vdW-DF-C09 predicts that a (001) thin film of Cu3Ni2 (about 12 Å thick ({110} on the underlying cubic axes), with Au for the outermost Cu) has a work function φ of 5.24 eV.
LDA predicts that a (100) thin film of PtPdS2 (about 9 Å thick ({101} on the underlying tetragonal axes), with Te for the outermost S) has a work function φ of 5.07 eV.
PBEsol gives the (110) surface of TaSi2 (I4/mmm) (9.3 Å film) a work function φ of 4.17 eV. In experiments on TaSi2 (P6222), the work function is 4.71 eV (298 K).
PBE+D3(BJ) predicts that an ultrathin sheet of Al2In2Se3Te3 (Pm) (1 layer) (remark: doubtful) has a work function φ of 5.21 eV.